Calculated properties

1. Na2MgSnBr6 (R3): r²SCAN+rVV10 in-plane (ab) electron effective mass 1.4 m_0, me* along c 0.61 m_0
2. C10H12N4OS (P-1, no. 2): r²SCAN+rVV10 effective electron mass in the a direction 1.8 m_0, electron effective mass at 14° from the normal to the ac plane 20 m_0
3. magnesium ultraphosphate (MgP4O11) (P2_1/c, no. 14): r2SCAN meta-GGA conduction-band effective mass along b 0.52 m_0, electron effective mass me* at 7° from c 0.56 m_0, me* at 7° from the (100) plane normal 0.64 m_0
4. Tl2PbTcBr8 (P2/m, no. 10): r²SCAN+rVV10 [10−1]-direction electron mass 2.8 m_0, conduction-band effective mass along b 24 m_0
5. Sr3Si2P4 (C2/c): r²SCAN+rVV10 conduction-band effective mass along b 0.24 m_0, electron effective mass along a direction 7° from [100] 0.38 m_0, electron effective mass along a direction 7° from the reciprocal axis c* 2.5 m_0
6. Y2ZrSe5 (Pnma): r2SCAN meta-GGA conduction-band effective mass along b 0.50 m_0, me* along c 1.1 m_0, effective electron mass in the a direction 1.8 m_0
7. Na2PbAt4 (Cmmm, no. 65): r²SCAN+rVV10 me* along c 0.22 m_0, conduction-band effective mass along b 0.47 m_0, effective electron mass in the a direction 0.53 m_0
8. Cu3Ta7O19 (P6_3/m, no. 176): r2SCAN meta-GGA in-plane (ab) electron effective mass 1.1 m_0, me* along c 0.47 m_0
9. InSb(P2O7)2 (Pna21): r2SCAN meta-GGA conduction-band effective mass along b 1.0 m_0, me* along c 1.1 m_0, effective electron mass in the a direction 1.1 m_0
10. NbO(AsO4) (Pnma, no. 62): r2SCAN meta-GGA conduction-band effective mass along b 0.34 m_0, me* along c 15 m_0
11. NiHfBr6 (P-31c, no. 163): r²SCAN+U+rVV10 in-plane (ab) electron effective mass 27 m_0
12. BaGa3Cr9O19 (P6_3mc, no. 186): r²SCAN+U in-plane (ab) electron effective mass 1.6 m_0
13. Eu7H12Cl2 (P-6): r2SCAN meta-GGA in-plane (ab) electron effective mass 5.4 m_0, me* along c 0.76 m_0
14. La3GdHf4O14 (R-3m, no. 166): r2SCAN meta-GGA in-plane (ab) electron effective mass 16 m_0, me* along c 8.9 m_0
15. NaMg4P3 (R-3m, no. 166): r2SCAN meta-GGA in-plane (ab) electron effective mass 0.28 m_0, me* along c 4.3 m_0
16. SrCa3Sn2 (Pmc21): r2SCAN meta-GGA effective electron mass in the a direction 0.12 m_0, conduction-band effective mass along b 0.65 m_0, me* along c 0.71 m_0